{"compound": "amorphous oxide of In and Ga in the atomic ratio 2:1", "system": "In atom (neighbours O at 2.03, 2.11, 2.11, 2.21 and 2.23 Å; nearest metal Ga at 2.97 Å; 4.57 Å from the defect) at an O vacancy (charge +1; the missing O was bonded to 2 In and 2 Ga; nearest metals In at 1.8 Å, Ga at 2.0 Å, In at 2.3 Å, Ga at 2.8 Å and Ga at 3.4 Å)", "method": "LAK on r2SCAN geometries", "remark": "not checked against measurements; a learned potential made the glass; it may ionize in a larger cell; the isotropic part lacks core polarization; this form is never the stable one in HSE06", "A_iso(¹¹⁵In) [MHz]": 115, "¹¹⁵In hyperfine coupling tensor principal component (smallest in magnitude) [MHz]": 112, "principal hyperfine parameter A_ii of ¹¹⁵In (second largest in magnitude) [MHz]": 112, "¹¹⁵In hyperfine interaction along the principal axis of strongest coupling [MHz]": 120}
{"compound": "amorphous phase of InGaZnO4 (270 K/ps quench)", "system": "In atom (neighbours O at 2.06, 2.11, 2.20, 2.20, 2.44 and 2.45 Å; nearest metal Zn at 2.98 Å; 2.29 Å from the defect) at an O vacancy (charge +1; the missing O was bonded to 1 In, 1 Ga and 2 Zn; nearest metals Ga at 1.8 Å, Zn at 2.1 Å, In at 2.3 Å, Zn at 2.7 Å and Ga at 3.5 Å)", "method": "HSE06 on r2SCAN geometries", "remark": "not checked against measurements; a learned potential made the glass; it may ionize in a larger cell; this method's Ga and In couplings were 30 to 70% too small in two measured radicals; the isotropic part lacks core polarization; this form is never the stable one in HSE06", "A_iso(¹¹⁵In) [MHz]": 140, "¹¹⁵In hyperfine coupling tensor principal component (smallest in magnitude) [MHz]": 132, "principal hyperfine parameter A_ii of ¹¹⁵In (second largest in magnitude) [MHz]": 133, "¹¹⁵In hyperfine interaction along the principal axis of strongest coupling [MHz]": 156}